trigonal Mg14AlSn (P312) by BEEF-vdW -> electronic density of states near the Fermi level (within about 0.4 eV) 0.446 states/eV per atom
trigonal Zr3IrGa5 (P31m) by r²SCAN -> electronic density of states near the Fermi level (within about 0.4 eV) 0.404 states/eV per atom
monoclinic In2GeSiO7 (Cm), scandium incorporated on the indium sublattice (ScIn), 1 in 6 by SevenNet-0 (machine-learned potential) -> substitutional energy -5.03 eV
monoclinic YCu4Ga8 (C2/m), neutral gallium vacancy (VGa) (site 3 of 4), 26-atom cell by HISS -> electronic density of states near the Fermi level (within about 0.4 eV) 0.234 states/eV per atom
Cd5HgO6 (C2/m), Au substituting for Cd (site 2 of 3), 1 in 15 by r²SCAN -> unit-cell edge length a 5.922 angstrom, cell length b 9.972 angstrom, unit-cell parameter c 5.911 angstrom, average distance from the impurity site to the 6 nearest atoms 2.289 angstrom, per-atom volume change ΔV/V0 1.710 %
ZnSnSb2 (I-42d), Fe substituting for Sn, 1 in 8 by r²SCAN -> substitutional energy 1.51 eV
orthorhombic Cu2Al4AsPSe4 (C222) by r²SCAN -> formation enthalpy -0.73 eV per atom
Ru4IrNi2 (P3m1), Mn substituting for Ni (site 4 of 4), 25% Mn by HSE -> electronic density of states near the Fermi level (within about 0.4 eV) 0.651 states/eV per atom
hexagonal Ba6Mg6In4GaGe (P-62m) by r²SCAN (remark: doubtful: it relaxed to a cell whose proportions differ from the given one's by over 8%) -> volume per atom 33.1 Å³ per atom
triclinic LiAgHgSnS3Te (P1) by r²SCAN -> calculated E_gap 0.76 eV
trigonal SrRuNiO6 (P312), manganese incorporated on the ruthenium sublattice (MnRu), 25% Mn by GGA-PBEsol -> unit-cell edge length a 4.971 angstrom, unit-cell parameter c 5.298 angstrom, average distance from the impurity site to the 6 nearest atoms 1.830 angstrom, per-atom volume change ΔV/V0 -1.523 %
tetragonal Zr3Mn2Au (P4/mmm) by GGA-PBEsol -> lowest optical phonon frequency at Γ (imaginary shown as negative) 47.35 cm^-1
hexagonal Ti4SnSiN2 (P-6m2), phosphorus incorporated on the nitrogen sublattice (PN), 1 in 8 by PET-OMat-S (machine-learned potential) -> substitutional energy 2.51 eV
tetragonal Ag3Cu (110) surface (P4/mmm), 8.0 Å film by GGA-PBEsol (remark: doubtful) -> vacuum work function 4.35 eV
rhombohedral W7Mo (R-3m), neutral tungsten vacancy (VW) (site 1 of 3), 32-atom cell, W-rich by HSE (remark: doubtful: it includes the strain energy of another functional's geometry) -> defect formation enthalpy ΔHf 4.09 eV
NbCo3, thin film exposing the (0001) face, about 14 Å thick, with Cu for the outermost Co by HSEsol -> calculated E_gap 0.00 eV